Simulation summary

Task: estimate the r2SCAN + T-matrix and Boltzmann transport result for a Hf atom occupying a C lattice site (Hf_C) in zinc blende carborundum (neutral, off-site Hf, vacancy–interstitial-like, defect concentration 1×10²⁰ cm⁻³) (remark: this method missed its lab check).
Answer: mean phonon-defect scattering rate from the mass change alone (2 THz) 3.7 ns⁻¹, mean phonon-defect scattering rate from the mass change alone (3 THz) 44 ns⁻¹, mean phonon-defect scattering rate from the mass change alone (4 THz) 650 ns⁻¹, mean phonon-defect scattering rate from the mass change alone (6 THz) 150 ns⁻¹, mean phonon-defect scattering rate from the mass change alone (8 THz) 67 ns⁻¹ and mean phonon-defect scattering rate from the mass change alone (12 THz) 78 ns⁻¹